{"compound": "AlB2-type TaB2", "space_group": "P6/mmm", "experimental value": "formation enthalpy -209.2 kJ/mol (hexagonal, 298 K)", "method": "GGA-PBEsol", "formation energy [eV per atom]": -0.7}
{"compound": "Hf3Pt2Ni", "space_group": "P21/m", "method": "DFT-LDA", "remark": "doubtful: it includes the strain energy of another functional's geometry", "formation energy [eV per atom]": -0.9}
{"compound": "rhombohedral Ga₂AlInO₄", "space_group": "R3̄m", "system": "(2,2) superlattice", "method": "DFT-LDA", "remark": "doubtful: it includes the strain energy of another functional's geometry", "formation energy [eV per atom]": -1.9}
{"compound": "HfNbS2Te2", "space_group": "P3m1", "method": "r2SCAN+rVV10", "formation energy [eV per atom]": -1.1}
{"compound": "CdHgSn2Se2", "space_group": "Pccm", "system": "1 + 1 superlattice", "method": "PBEsol+D3(BJ)", "remark": "doubtful: it includes the strain energy of another functional's geometry", "formation energy [eV per atom]": -0.2}
{"compound": "monoclinic MoWPt₄Co₂", "space_group": "C2/m", "system": "(2,2) superlattice", "method": "r²SCAN", "remark": "doubtful: it includes the strain energy of another functional's geometry", "formation energy [eV per atom]": -0.1}
{"compound": "orthorhombic Al₂NbVO₈", "space_group": "Pmma", "system": "(2,2) superlattice", "method": "r²SCAN", "formation energy [eV per atom]": -2.8}
{"compound": "tetragonal Y₄Ru₂Zn₂BC", "space_group": "P4/mmm", "system": "(1,1) superlattice", "method": "r2SCAN-L", "remark": "doubtful: it includes the strain energy of another functional's geometry", "formation energy [eV per atom]": -0.4}
{"compound": "rhombohedral V₃Mo₃RhGa", "space_group": "R3", "system": "(1,1) superlattice", "method": "PET-OMat-S (machine-learned potential)", "formation energy [eV per atom]": -0.2}
{"compound": "orthorhombic ZrV₂C", "space_group": "Cmcm", "method": "optB88-vdW", "remark": "doubtful: it includes the strain energy of another functional's geometry", "formation energy [eV per atom]": -0.4}
{"compound": "hexagonal RbZnAs", "space_group": "P6₃/mmc", "method": "r²SCAN", "formation energy [eV per atom]": -0.6}
{"compound": "ZnSnTe2", "space_group": "P-3m1", "system": "3 + 3 superlattice", "method": "GGA-PBEsol", "formation energy [eV per atom]": -0.2}
{"compound": "hexagonal Pd₃Cd", "space_group": "P6₃/mmc", "method": "HSE", "formation energy [eV per atom]": -0.4}
{"compound": "hexagonal VNiSi", "space_group": "P6₃/mmc", "method": "DFT-LDA", "remark": "doubtful: it includes the strain energy of another functional's geometry", "formation energy [eV per atom]": -0.6}
{"compound": "La2Y2GePTe2", "space_group": "Cmm2", "system": "2 + 2 superlattice", "method": "r2SCAN+SOC", "remark": "doubtful: it includes the strain energy of another functional's geometry", "formation energy [eV per atom]": -1.5}
{"compound": "K2AlRhSeS3", "space_group": "Cm", "system": "1 + 1 superlattice", "method": "AM05", "remark": "doubtful: it includes the strain energy of another functional's geometry", "formation energy [eV per atom]": -0.9}